DFT results

## clean monoclinic HfO2(001) surface, etch step PF3(g) → F (on 2 Hf) + PF2 (on 1 Hf and 1 O) (PF3 breaking its P-F bond), A = 1.06 nm² per surface cell
ωB97M-V//r2SCAN+rVV10 results
remark: not checked against measurements; the surface is metastable, as it has a lower form
initial-state adsorption energy E_ads (negative values indicate binding): -0.84 eV
reaction energy referenced to the separated reactants: -3.27 eV

## amorphous GeO2, reaction Ge-O + H2 → Ge-H + H-O of one molecule with one Ge-O bond, at one 1.77 Å bond picked for a low transition state, with the attacked Ge bonded to 4 O, and the leaving O to 2 Ge at an angle of 116° to the bond, at the transition state
r2SCAN+rVV10 results
remark: a learned potential made the glass; reducing the cations instead may be far more favourable
imaginary-mode wavenumber with the rest of the host held rigid: 1296 cm⁻¹
Ge(attacked)–O(leaving) distance: 1.96 Å
Ge(attacked)–H(attacking, from the molecule) distance: 1.77 Å
r(attacking H···transferred H): 1.02 Å
r(leaving O···transferred H): 1.25 Å

## TaN (tantalum mononitride) [#187], WC structure, uniaxial tensile stress along [0001] superimposed on a constant 2 GPa hydrostatic tension, stress and strain measured from the hydrostatically prestressed state
r²SCAN results
remark: past the first instability in r2SCAN
transverse strain perpendicular to the loading direction and to [2-1-10] at 17.5% tensile strain: -1.6 %
transverse strain perpendicular to the loading direction and to [2-1-10] at 20% tensile strain: -1.7 %
transverse strain perpendicular to the loading direction and to [2-1-10] at 22.5% tensile strain: -1.7 %
transverse strain perpendicular to the loading direction and to [2-1-10] at 25% tensile strain: -1.7 %
transverse strain perpendicular to the loading direction and to [2-1-10] at 27.5% tensile strain: -1.7 %
transverse strain perpendicular to the loading direction and to [2-1-10] at 30% tensile strain: -1.6 %

## cleavage of the As(NH2)2–NH2 bond in gas-phase As(NH2)3
ωB97M-V//ωB97X-D3(BJ) results
remark: not checked against measurements
BDE(0 K): 2.99 eV

## Cl adsorbed on clean Si(100)-p(2×2) with tilted dimers, 8.5 atoms/nm², A = 1.18 nm² per surface cell
r2SCAN+rVV10 results
remark: a rebuilt layer, which a real surface needn't reach; this method missed its lab check on level shifts
vacuum level offset between the modified and unmodified surfaces (modified minus unmodified), referenced to the bulk-like region of the slab: 0.61 eV

## NH3_ad + Br_ad → NH2_ad + HBr_ad on TiSi(210) (Si-terminated, b < c < a)
harmonic transition-state theory on RPBE//rev-vdW-DF2 results
base-10 logarithm of the per-site forward rate constant in s⁻¹ at 200 °C and unit coverages: -6.7
base-10 logarithm of the per-site forward rate constant in s⁻¹ at 300 °C and unit coverages: -3.5
base-10 logarithm of the per-site forward rate constant in s⁻¹ at 400 °C and unit coverages: -1.3
300 °C reverse rate constant per site at unit coverages, log10(k/s⁻¹): 9.9

## CCCCHO + O → CCCCO + OH reaction with all species adsorbed on Ru(10-11)
RPBE//rev-vdW-DF2 results
activation barrier with respect to the separately adsorbed reactants: 1.89 eV

## gas-phase reaction Ga(hfac) → Ga + hfac, hfac: hexafluoroacetylacetonato
a collision-limit estimate on ωB97M-V//PBE0-D3(BJ) results
remark: not checked against measurements
upper limit of log10 k∞ (k∞ in s⁻¹) at 200 °C: -31.3
upper limit of log10 k∞ (k∞ in s⁻¹) at 300 °C: -22.8
upper limit of log10 k∞ (k∞ in s⁻¹) at 400 °C: -16.8

## MoSi2 (molybdenum disilicide) [#139], freestanding 0.78 nm (001) film, 6-atomic-layer slab, both surfaces Si-terminated, unrelaxed spacing of 1.29 Å to the subsurface Mo layer, ordered Cl adlayer (9.7 atoms/nm²) on the top surface, T = 300 K, transport along [110]
PBEsol on rescaled r2SCAN geometries results
remark: not checked against measurements; the adsorbed atoms are so close that they probably repel and overlap
conductance per unit width in the ballistic limit (Fermi energy shifted by -0.2 eV): 4.91 G₀/nm
conductance per unit width in the ballistic limit (Fermi energy shifted by -0.1 eV): 4.85 G₀/nm
conductance per unit width in the ballistic limit (Fermi energy shifted by +0.1 eV): 7.48 G₀/nm
conductance per unit width in the ballistic limit (Fermi energy shifted by +0.2 eV): 5.32 G₀/nm

## one Sb interstitial in carbon-doped oxide (SiCOH) with one in four bridges being CH2, in charge state +3, EF = (E_VBM + E_CBM)/2, averaged over the most favourable site per cell
HSE06 on r2SCAN geometries results
remark: not checked against measurements; the glass is a bond-switching model
solution energy relative to an isolated Sb atom: 6.50 eV

## the gas-phase reaction ZnCl(dmp) → ZnCl + dmp, dmp: 3-dimethylaminopropyl
a collision-limit estimate on ωB97M(2)//PBE0-D3(BJ) results
remark: not checked against measurements
upper limit of log10 k∞ (k∞ in s⁻¹) at 200 °C: -20.1
upper limit of log10 k∞ (k∞ in s⁻¹) at 300 °C: -13.1
upper limit of log10 k∞ (k∞ in s⁻¹) at 400 °C: -8.3

## TiPdGe [Pnma], r2SCAN structure, axes b < a < c
PBEsol results
Sharvin conductance per unit area through the (001) plane: 0.0574 ×10¹⁵ S/m²
Sharvin conductance per unit area through the (100) plane: 0.0545 ×10¹⁵ S/m²
Sharvin conductance per unit area through the (010) plane: 0.0646 ×10¹⁵ S/m²
Sharvin conductance per unit area through the (110) plane: 0.0642 ×10¹⁵ S/m²
Sharvin conductance per unit area through the (101) plane: 0.0548 ×10¹⁵ S/m²
Sharvin conductance per unit area through the (011) plane: 0.0636 ×10¹⁵ S/m²

## gaseous FeOCl2, name: dichlorooxoiron
ωB97M-V without VV10//ωB97X-D3(BJ) results
remark: not checked against measurements
rotationally averaged electronic polarisability in the static limit: 9.82 Å^3

## β-silicon nitride [#176], V(N)–C(N) center, charge 0, on the N site with 3 Si at 1.73 Å and the N site with 3 Si at 1.73 to 1.74 Å, atom: C with 3 Si at 1.68 to 1.77 Å, part of the defect
r²SCAN results
ground-state Bader charge of C: -2.70 e

## amorphous In2O3, In atom (bonded to 4 O and 1 H; to 5 O without the defect; 1.92 Å from the defect) at an O vacancy holding two H (charge 0; as two H on metals; the missing O was bonded to 4 In; nearest metals In at 2.1 Å, In at 2.4 Å, In at 2.7 Å, In at 2.8 Å and In at 3.5 Å)
r²SCAN results
remark: such values missed their lab check, which had only other elements; a learned potential made the glass; includes a lasting rearrangement of the glass
QCC C_Q for In-115: 261 MHz
η (EFG): 0.61

## amorphous SiO2 with 4.1 OH per nm², reaction O-H* + RuO4 → O-RuO3(OH)* at a full inhibitor layer of octylphosphonic acid (bound by OctPO3H2 + OH* → PC8H18O3* + H2O; 4.1 per nm²), less one molecule per cell,, 1.45 nm² cell, gas at 10 Pa
transition-state theory on optB88-vdW//r2SCAN+rVV10 results
remark: not checked against measurements; an unconfirmed saddle; one patch of a glass that a learned potential made; the product can fall back, so it assumes a further step that takes 1 s; the reference layer relaxed to a lower form; the slab has a lower form; with estimated vibrations
lg(r_net / s⁻¹) per site, competing pathways excluded, T = 150 °C: -21.2
lg(r_net / s⁻¹) per site, competing pathways excluded, T = 250 °C: -19.5
lg(r_net / s⁻¹) per site, competing pathways excluded, T = 350 °C: -18.3

## a free-standing (110) film of 8 cation layers cut from polar orthorhombic (Pca21) Hf0.5Zr0.5O2, polar axis c, Hf and Zr in alternate planes, with 3 HF taken up on each face per 37 Å² cell
one-shot HSE06 on r2SCAN+rVV10 orbitals and geometries results
remark: this method missed its lab check; sensitive to the arrangement of H; the k-mesh can miss a band edge
ionization energy (IE) from the bulk VBM to the mean vacuum level of the two faces: 8.66 eV

## P-doped 4H-SiC (P6₃mc, 1.56% of Si sites substituted, 7.6×10²⁰ cm⁻³), ordered array of neutral impurities on quasi-cubic (k) sites, 4 nearest-neighbor C, pure host's r2SCAN lattice, local symmetry 3m, spin-orbit coupling neglected
HSE06 on r2SCAN geometries results
remark: not checked against measurements; another form is close in energy, and other methods may prefer it
εF − εc: 0.271 eV

## TiO(OH)2⁻(g) → TiO(OH)(g) + OH⁻(g)
ωB97M-V//ωB97X-D3(BJ) results
remark: not checked against measurements
dissociation energy D_0: 4.68 eV

## the reaction cyclo[CH(SiH2)CHCHCHCH]* → cyclo[CH(SiH)CHCHCHCH]* + H* on Co/Si-terminated CoSi(100)
r2SCAN+rVV10//rev-vdW-DF2 results
remark: not checked against measurements; the slab's lower magnetic state isn't used
ΔE_rxn (species adsorbed separately): 0.36 eV

## SiHMe3 adsorbed on Si0.5Ge0.5(100)-(2×1), with one H on each dimer atom, molecular adsorbate, areal density 0.82 nm⁻²
HSE06-D3//r2SCAN+rVV10 results
remark: not checked against measurements; one random arrangement of the alloy
adsorption energy E_ads (negative = exothermic): -0.45 eV

## free-standing α-Al2O3(01-12) slab (corundum, R-3c) with 7 cation layers, pristine surface, indexed using lattice parameters 4.8, 4.8 and 13.0 Å
r2SCAN+rVV10 results
remark: not checked against measurements; the k-mesh can miss a band edge
IP (surface with the higher vacuum level): 7.65 eV
ionization potential (IP) at the face with the lower vacuum level: 5.77 eV
electron affinity of the surface with the higher vacuum level: 3.61 eV
electron affinity (EA) on the lower-vacuum-level side: 1.72 eV
calculated VBM–CBM gap (counting any surface states): 4.05 eV

## InGaZnO4 (IGZO) [#10], V(O)–Al(Zn) center, cations ordered, O site, first shell of 3 In + 1 Zn with mean distance 2.12 Å, m_tot = 1 μB at q = +2 and 0 μB at q = +1, metastable (not lowest-energy) state at q = +1
HSE06 + one-dimensional multiphonon theory results
remark: one charge is never the lowest (negative U); the pair isn't bound at some charges; near or past the s-wave limit, so it only shows fast capture; such values missed their lab check badly, and real capture can be far faster
direct multiphonon electron capture cross-section at 300 K, charge state +2: 6.5e-12 cm²
direct multiphonon electron capture cross-section at 150 K, charge state +2: 1.5e-11 cm²
direct multiphonon electron capture cross-section at 450 K, charge state +2: 3.9e-12 cm²
electron capture coefficient Cn at 300 K by direct multiphonon capture, initial charge state +2: 0.00015 cm³/s
thermal activation energy of σn near 300 K, electron capture at q = +2: -0.03 eV

## gas-phase dissociative electron attachment e⁻ + Rh(hfac)(C2H4)2 → Rh(C2H4)2 + hfac⁻, hfac: hexafluoroacetylacetonato
ωB97M-V//ωB97X-D3(BJ) results
remark: not checked against measurements
thermochemical onset at 0 K: 0.00 eV